Q: What does LDA + Kubo-Greenwood on PBEsol geometries give for amorphous AuAl2 (melt-quenched, atoms at rest) (remark: the same calculation in r2SCAN missed its lab check on glasses; a learned potential made the glass)?
A: The residual (temperature-independent) part of the resistivity is 73.9 uOhm cm.

Task: estimate the LDA + Kubo-Greenwood on PBEsol geometries result for randomly located oxygen interstitial defects (O_i) in scandium trialuminide (Al₃Sc) in Pm3̄m, #221 (N_defects/N_sites = 5.8/100, static ions, directional average) (remark: not checked against measurements).
Answer: electrical resistivity in the T → 0 limit 85.5 uOhm cm and concentration-normalised residual resistivity of the defects 15 μΩ cm per % of sites

Task: estimate the PBEsol + Kubo-Greenwood result for randomly placed Ni vacancies in Ni2Si in Pnma (3.1 per 100 lattice sites, or 5% of the Ni sites, atoms at rest, averaged over directions) (remark: not checked against measurements; the extrapolation to zero broadening is over 20% unsure; may be somewhat high, as the method gives the perfect crystal a resistivity too).
Answer: electrical resistivity in the T → 0 limit 29.2 uOhm cm and concentration-normalised residual resistivity of the defects 9.3 μΩ cm per % of sites

Q: What does LDA + Kubo-Greenwood on PBEsol geometries give for randomly located oxygen interstitial defects (O_i) in tantalum disilicide (TaSi₂) in P6₂22, #180 (N_defects/N_sites = 5.8/100, static ions, directional average) (remark: not checked against measurements; the interstitials may not be on their most stable site; another site could change it twofold or more)?
A: The electrical resistivity in the T → 0 limit is 196 uOhm cm and the concentration-normalised residual resistivity of the defects is 34 μΩ cm per % of sites.